DFT results

At the HISS+SOC level, CdHg3Rh2 in Cmmm, no. 65 (-1.5% [010] uniaxial strain) shows a density of states within about 0.2 eV of the Fermi level of 0.241 states/eV per atom, an energy relative to the unstrained cell of 1.292 meV/atom and a uniaxial stress, positive in tension of -1.526 GPa.

At the GGA-PBEsol level, AgInLaSr in F-43m, no. 216 shows a density of states within about 0.2 eV of the Fermi level of 0.730 states/eV per atom, a mean Fermi velocity of 4.150 10⁵ m/s, a shear modulus (Hill average) of 18.20 GPa, a Young's modulus (Hill average) of 48.04 GPa, an elastic constant C11 of 57.82 GPa and an elastic constant C12 of 37.76 GPa.